SnW2O8 in P2/c; r²SCAN; elastic stiffness C11: 187 GPa; elastic stiffness C12: 68.2 GPa; elastic stiffness C13: 75.0 GPa; elastic stiffness C22: 208 GPa; elastic stiffness C23: 96.9 GPa; elastic stiffness C33: 201 GPa
La2YRh4As3 in P-4m2; r²SCAN; La 5d orbital occupancy per atom: 2.1; La 5d-band center vs. E_F (occupied states): -2.75 eV; La 4f orbital occupancy per atom: 0.2; La 4f-band center vs. E_F (occupied states): -1.93 eV; Y 4d orbital occupancy per atom: 2.1; Y 4d-band center vs. E_F (occupied states): -2.96 eV
Hf2CoAl8 in P4/mmm; r²SCAN; minimum cobalt–aluminum bond distance d_min: 2.41 Å; shortest Al–Al distance: 2.57 Å; minimum hafnium–aluminum bond distance d_min: 2.87 Å
trigonal NiRh2O6 in #162; r2SCAN+U; V/N: 10 A^3/atom